Calculated properties

When Ti2Ir2Zn in P4/mbm is calculated with PBEsol+DMFT, the largest lasting moment of a d shell in the paramagnet is 0.116 μB, the largest instantaneous moment of a d shell is 1.580 μB and the mass enhancement of the quasiparticles is 1.105. We ran PBEsol+DMFT on RuAg$_7$ in No. 139 and found that its largest lasting moment of a d shell in the paramagnet is 0.837 μB, its largest instantaneous moment of a d shell is 1.665 μB and its mass enhancement of the quasiparticles is 1.583. We ran PBEsol+DMFT on Ta$_2$TiWCo$_8$ in No. 115 and found that its largest lasting moment of a d shell in the paramagnet is 0.330 μB, its largest instantaneous moment of a d shell is 1.616 μB and its mass enhancement of the quasiparticles is 1.448. We ran PBEsol+DMFT on ε-Ti2N in P42/mnm and found that its largest lasting moment of a d shell in the paramagnet is 0.063 μB, its largest instantaneous moment of a d shell is 1.562 μB and its mass enhancement of the quasiparticles is 1.184. We ran PBEsol+DMFT on Co$_3$Ag$_2$Cu$_2$ in No. 8 and found that its largest lasting moment of a d shell in the paramagnet is 1.183 μB, its largest instantaneous moment of a d shell is 1.703 μB and its mass enhancement of the quasiparticles is 3.130. When VZnCd$_2$Al$_3$ in No. 12 is calculated with PBEsol+DMFT, the largest lasting moment of a d shell in the paramagnet is 0.270 μB, the largest instantaneous moment of a d shell is 2.043 μB and the mass enhancement of the quasiparticles is 1.197. We ran PBEsol+DMFT on CoCl$_2$ in No. 164 and found that its largest lasting moment of a d shell in the paramagnet is 2.875 μB and its largest instantaneous moment of a d shell is 2.897 μB. When Fe$_3$Ni$_7$ in No. 12 is calculated with PBEsol+DMFT, the largest lasting moment of a d shell in the paramagnet is 2.544 μB and the largest instantaneous moment of a d shell is 2.759 μB. We ran PBEsol+DMFT on FeCo2Rh in I-4m2 and found that its largest lasting moment of a d shell in the paramagnet is 1.801 μB and its largest instantaneous moment of a d shell is 2.401 μB. When SrCaFeN2 in C2/m (-1.5% uniaxial strain along [100]) is calculated with PBEsol+DMFT, the largest lasting moment of a d shell in the paramagnet is 3.088 μB and the largest instantaneous moment of a d shell is 3.260 μB. We ran PBEsol+DMFT on Co2Cu3In5 in P3m1 (at 12 GPa) and found that its largest lasting moment of a d shell in the paramagnet is 0.599 μB, its largest instantaneous moment of a d shell is 1.517 μB and its mass enhancement of the quasiparticles is 1.937. When SrPdFeAs$_2$ in No. 22 is calculated with PBEsol+DMFT, the largest lasting moment of a d shell in the paramagnet is 1.969 μB and the largest instantaneous moment of a d shell is 2.400 μB. When Y2Ni2Al in Immm is calculated with PBEsol+DMFT, the largest lasting moment of a d shell in the paramagnet is 0.057 μB, the largest instantaneous moment of a d shell is 1.004 μB and the mass enhancement of the quasiparticles is 1.148. We ran PBEsol+DMFT on Na$_3$Mn$_2$SbO$_6$ in No. 12 and found that its largest lasting moment of a d shell in the paramagnet is 4.856 μB and its largest instantaneous moment of a d shell is 4.870 μB. When RhPd4Zn5 in P4/mmm (+2% uniaxial strain along [001]) is calculated with PBEsol+DMFT, the largest lasting moment of a d shell in the paramagnet is 0.027 μB, the largest instantaneous moment of a d shell is 0.991 μB and the mass enhancement of the quasiparticles is 1.016. When Tl$_3$MnCl$_5$ in No. 140 is calculated with PBEsol+DMFT, the largest lasting moment of a d shell in the paramagnet is 4.830 μB and the largest instantaneous moment of a d shell is 4.848 μB. We ran PBEsol+DMFT on Co2Sb3 in R-3c and found that its largest lasting moment of a d shell in the paramagnet is 0.152 μB, its largest instantaneous moment of a d shell is 1.338 μB and its mass enhancement of the quasiparticles is 1.259. When Mn$_8$O in No. 225 is calculated with PBEsol+DMFT, the largest lasting moment of a d shell in the paramagnet is 1.372 μB, the largest instantaneous moment of a d shell is 2.500 μB and the mass enhancement of the quasiparticles is 2.137. When PbRuO$_3$ in No. 11 (under 4 GPa) is calculated with PBEsol+DMFT, the largest lasting moment of a d shell in the paramagnet is 0.069 μB and the largest instantaneous moment of a d shell is 1.500 μB. We ran PBEsol+DMFT on RhSn$_2$ in No. 64 and found that its largest lasting moment of a d shell in the paramagnet is 0.029 μB, its largest instantaneous moment of a d shell is 1.129 μB and its mass enhancement of the quasiparticles is 1.045. We ran PBEsol+DMFT on Co$_3$Al$_2$ in No. 166 (-0.8% uniaxial strain parallel to [0001]) and found that its largest lasting moment of a d shell in the paramagnet is 0.516 μB, its largest instantaneous moment of a d shell is 1.467 μB and its mass enhancement of the quasiparticles is 1.890. We ran PBEsol+DMFT on SrBiFeNbO6 in R3 (-0.75% biaxial strain in the (0001) plane) and found that its largest lasting moment of a d shell in the paramagnet is 3.822 μB and its largest instantaneous moment of a d shell is 3.848 μB. We ran PBEsol+DMFT on FePd$_2$Ni in No. 10 (under 4 GPa) and found that its largest lasting moment of a d shell in the paramagnet is 2.817 μB and its largest instantaneous moment of a d shell is 2.951 μB. We ran PBEsol+DMFT on VSn$_2$S$_6$ in No. 148 and found that its largest lasting moment of a d shell in the paramagnet is 0.572 μB, its largest instantaneous moment of a d shell is 1.835 μB and its mass enhancement of the quasiparticles is 1.446.